[harmonic transition-state theory on optB88-vdW//rev-vdW-DF2] Ti(C6H6)2* → Ti(C6H6)* + C6H6* on the Si-terminated C49-TiSi2(021) surface (a < c < b) (remark: the same calculation in rev-vdW-DF2 missed its lab check on barriers; the path may rise further; only an estimate, as no saddle converged): log10 of the rate constant of the forward reaction in s⁻¹ at 200 °C = 10.3, log10 of the rate constant of the forward reaction in s⁻¹ at 300 °C = 10.7, log10 of the rate constant of the forward reaction in s⁻¹ at 400 °C = 11.0, base-10 logarithm of the per-site reverse rate constant in s⁻¹ at 300 °C and unit coverages = -8.0, log10 of the fraction of gas-phase collisions with the surface that lead to reaction at 300 °C = 0.0
[harmonic transition-state theory on rev-vdW-DF2] CH3CH2OH* dissociation to CH3CHOH* + H* on C6H6/Mo(110) with 1.7 C6H6 species/nm², A = 1.75 nm² (remark: this method missed its lab check on clean surfaces' barriers): log10 of the rate constant of the forward reaction in s⁻¹ at 200 °C = 7.6, log10 of the rate constant of the forward reaction in s⁻¹ at 300 °C = 8.5, log10 of the rate constant of the forward reaction in s⁻¹ at 400 °C = 9.1, base-10 logarithm of the per-site reverse rate constant in s⁻¹ at 300 °C and unit coverages = 4.2
[harmonic transition-state theory on RPBE//rev-vdW-DF2] the reaction SiF3* → SiF2* + F* on Rh(100): log10 of the rate constant of the forward reaction in s⁻¹ at 200 °C = -1.1, log10 of the rate constant of the forward reaction in s⁻¹ at 300 °C = 1.3, log10 of the rate constant of the forward reaction in s⁻¹ at 400 °C = 3.0, base-10 logarithm of the per-site reverse rate constant in s⁻¹ at 300 °C and unit coverages = 8.3
[harmonic transition-state theory on rev-vdW-DF2] elementary step SiClF3* → SiF3* + Cl* at the Si/Ti-terminated (0001) surface of Ti5Si3 (remark: this method missed its lab check on barriers; the program warned about an electronic state): log10 of the rate constant of the forward reaction in s⁻¹ at 200 °C = 8.4, log10 of the rate constant of the forward reaction in s⁻¹ at 300 °C = 9.3, log10 of the rate constant of the forward reaction in s⁻¹ at 400 °C = 9.9, base-10 logarithm of the per-site reverse rate constant in s⁻¹ at 300 °C and unit coverages = -7.1, log10 of the fraction of gas-phase collisions with the surface that lead to reaction at 300 °C = 0.0
[harmonic transition-state theory on optB88-vdW//rev-vdW-DF2] IrCl3* dissociation to IrCl2* + Cl* on C2H5/Ir(111) with 4.8 C2H5 species/nm², A = 1.03 nm² (remark: the same calculation in rev-vdW-DF2 missed its lab check on clean surfaces' barriers; the layer rearranges into a higher form than its reference, and a lower one may exist; may be too fast, as any rise to the separated fragments isn't counted): log10 of the rate constant of the forward reaction in s⁻¹ at 200 °C = 9.4, log10 of the rate constant of the forward reaction in s⁻¹ at 300 °C = 10.0, log10 of the rate constant of the forward reaction in s⁻¹ at 400 °C = 10.4, log10 γ (reaction probability per gas-phase collision with the surface, no blocking by the layer, 300 °C) = 0.0
[harmonic transition-state theory on optB88-vdW//rev-vdW-DF2] CH3CH2OH* dissociation to CH3CHOH* + H* on CH2CHCH2/Ru(0001) with 2.9 CH2CHCH2 species/nm², A = 1.02 nm² (remark: the same calculation in rev-vdW-DF2 missed its lab check on clean surfaces' barriers): log10 of the rate constant of the forward reaction in s⁻¹ at 200 °C = 3.3, log10 of the rate constant of the forward reaction in s⁻¹ at 300 °C = 4.9, log10 of the rate constant of the forward reaction in s⁻¹ at 400 °C = 5.9, base-10 logarithm of the per-site reverse rate constant in s⁻¹ at 300 °C and unit coverages = 4.6
[harmonic transition-state theory on RPBE//rev-vdW-DF2] elementary step CH2NH2* → CHNH2* + H* at the Al/Ru-terminated (110) surface of RuAl: log10 of the rate constant of the forward reaction in s⁻¹ at 200 °C = 10.1, log10 of the rate constant of the forward reaction in s⁻¹ at 300 °C = 10.6, log10 of the rate constant of the forward reaction in s⁻¹ at 400 °C = 10.9, base-10 logarithm of the per-site reverse rate constant in s⁻¹ at 300 °C and unit coverages = 8.2
[harmonic transition-state theory on r2SCAN+rVV10//rev-vdW-DF2] dissociation step *CH3OH → *CH3 + *OH on the (100) facet of HfN terminated by both Hf and N (remark: the same calculation in rev-vdW-DF2 missed its lab check on barriers): log10 of the rate constant of the forward reaction in s⁻¹ at 200 °C = 6.0, log10 of the rate constant of the forward reaction in s⁻¹ at 300 °C = 7.3, log10 of the rate constant of the forward reaction in s⁻¹ at 400 °C = 8.3, base-10 logarithm of the per-site reverse rate constant in s⁻¹ at 300 °C and unit coverages = -16.9, log10 of the fraction of gas-phase collisions with the surface that lead to reaction at 300 °C = -0.4
[harmonic transition-state theory on RPBE//rev-vdW-DF2] Si(CH3)3(a) → Si(CH3)2(a) + CH3(a) on the platinum (111) surface: log10 of the rate constant of the forward reaction in s⁻¹ at 200 °C = 6.4, log10 of the rate constant of the forward reaction in s⁻¹ at 300 °C = 7.4, log10 of the rate constant of the forward reaction in s⁻¹ at 400 °C = 8.2, base-10 logarithm of the per-site reverse rate constant in s⁻¹ at 300 °C and unit coverages = 2.4
[harmonic transition-state theory on RPBE//rev-vdW-DF2] reaction TiCpCl3* → TiCl3* + (Cp)* on Al-terminated γ-TiAl(110) precovered with 7.3 Cl per nm², A = 1.37 nm² (remark: the surface itself rearranges; may include the slab's own magnetism; the layer rearranges into a lower form than its reference; the program warned about an electronic state; counts from the reactant's rearranged layer; the search may have missed a lower arrangement of the layer; may include a further rebuilding of the surface; the layer is metastable; a lower path may have been missed; only an estimate, as no saddle converged; may be too fast, as any rise to the separated fragments isn't counted; the reactant is unbound in this method, so this means little): log10 of the rate constant of the forward reaction in s⁻¹ at 200 °C = -17.0, log10 of the rate constant of the forward reaction in s⁻¹ at 300 °C = -11.7, log10 of the rate constant of the forward reaction in s⁻¹ at 400 °C = -8.1
[harmonic transition-state theory on RPBE//rev-vdW-DF2] reaction Zr(CH3O)(MeCp)(CH3)* → Zr(CH3O)(MeCp)* + CH3* on Si-terminated ZrSi2(021) (axes c < a < b) (remark: DFT didn't follow the whole path): log10 of the rate constant of the forward reaction in s⁻¹ at 200 °C = 9.2, log10 of the rate constant of the forward reaction in s⁻¹ at 300 °C = 9.7, log10 of the rate constant of the forward reaction in s⁻¹ at 400 °C = 10.1, base-10 logarithm of the per-site reverse rate constant in s⁻¹ at 300 °C and unit coverages = -0.4
[harmonic transition-state theory on optB88-vdW//rev-vdW-DF2] reaction SiI* + H* → HI* + Si* on Si-terminated TaSi2(10-12) precovered with 7.9 Si per nm², A = 1.53 nm² (remark: the same calculation in rev-vdW-DF2 missed its lab check on clean surfaces' barriers; the surface itself rearranges): log10 of the forward rate constant in s⁻¹ at 200 °C, per site at unit coverages = 3.4, log10 of the forward rate constant in s⁻¹ at 300 °C, per site at unit coverages = 5.2, log10 of the forward rate constant in s⁻¹ at 400 °C, per site at unit coverages = 6.5